Within r2SCAN on HSE06 geometries, Mg incorporated on the Hf sublattice adjacent to Si incorporated on the Hf sublattice in ferroelectric orthorhombic hafnium(IV) oxide (charge -3, spin 1/2, about C1 symmetry, nucleus: O with 1 Si at 1.70 Å and 2 Hf at 2.08 to 2.23 Å, 1.7 Å from the atom with the most spin) (remark: the electron may be partly the host's own; the sign means little, as η is near 1) is found to have a ¹⁷O CQ of -3.56 MHz.